Calculated properties

1. RuIn2 intermetallic in P4/mmm: MACE-MPA-0 (machine-learned potential) (remark: without LO-TO splitting) highest phonon wavenumber at q = 0 (without LO–TO splitting) 195 cm-1
2. AlBAsSb in Pmm2, -1% biaxial strain in the (001) plane: r2SCAN meta-GGA (remark: without LO-TO splitting) highest phonon wavenumber at q = 0 (without LO–TO splitting) 574 cm-1
3. V2NbFe intermetallic in Fm-3m: DFT (PBEsol) (remark: without LO-TO splitting) highest phonon wavenumber at q = 0 (without LO–TO splitting) 274 cm-1
4. Ge6SiC in P3m1, +1.5% biaxial strain in the (0001) plane: DFT (PBEsol) (remark: without LO-TO splitting) highest phonon wavenumber at q = 0 (without LO–TO splitting) 627 cm-1
5. Hf5Al2 intermetallic in C2/m, at 6 GPa: DFT (PBEsol) (remark: without LO-TO splitting) highest phonon wavenumber at q = 0 (without LO–TO splitting) 306 cm-1
6. RbCrSe2 in I-4m2: DFT (PBEsol) (remark: without LO-TO splitting) highest phonon wavenumber at q = 0 (without LO–TO splitting) 266 cm-1
7. beryllium manganese oxide (BeMn3O6) in R3: r2SCAN meta-GGA (remark: without LO-TO splitting) highest phonon wavenumber at q = 0 (without LO–TO splitting) 860 cm-1
8. GeCu2O4 in C2/c: r2SCAN meta-GGA (remark: without LO-TO splitting) highest phonon wavenumber at q = 0 (without LO–TO splitting) 779 cm-1
9. CaPdAg intermetallic in Imma: DFT (PBEsol) (remark: without LO-TO splitting) highest phonon wavenumber at q = 0 (without LO–TO splitting) 239 cm-1
10. Sr2K2NiO2S2 in I4/mmm: MACE-MPA-0 (machine-learned potential) (remark: without LO-TO splitting) highest phonon wavenumber at q = 0 (without LO–TO splitting) 390 cm-1
11. sodium lead tin chloride (Na2PbSnCl6) in R3, -3% uniaxial strain along [0001]: r2SCAN meta-GGA (remark: without LO-TO splitting) highest phonon wavenumber at q = 0 (without LO–TO splitting) 231 cm-1
12. calcium scandium gallium telluride (Ca2Sc3GaTe8) in Pm: DFT (PBEsol) (remark: without LO-TO splitting) highest phonon wavenumber at q = 0 (without LO–TO splitting) 263 cm-1
13. dicobalt boride in I4/mcm, at 8 GPa: HSE12s (remark: doubtful: it relaxed to a cell whose proportions differ from the given one's by over 8%; without LO-TO splitting) highest phonon wavenumber at q = 0 (without LO–TO splitting) 486 cm-1
14. Nb2Ta2GeSi in P4mm: BEEF-vdW (remark: without LO-TO splitting) highest phonon wavenumber at q = 0 (without LO–TO splitting) 373 cm-1
15. FePt2Ni intermetallic in P4/mmm, -1.5% uniaxial strain along [001]: HSE06 hybrid DFT (remark: without LO-TO splitting) highest phonon wavenumber at q = 0 (without LO–TO splitting) 250 cm-1
16. Ga2B2As3Sb in R3m: MACE-MPA-0 (machine-learned potential) (remark: without LO-TO splitting) highest phonon wavenumber at q = 0 (without LO–TO splitting) 454 cm-1